Computed values

We ran PET-OMat-S (machine-learned potential) on Ca2 Pb3 Sb2 Sn1 [No. 115] (remark: doubtful: the cell and its end members may not have kept one structure) and found that its ΔH_mix relative to Ca₂Pb₃Sn₃ (P4̄m2) and Ca₂Pb₃Sb₃ (P4̄m2) is -0.401 meV atom⁻¹.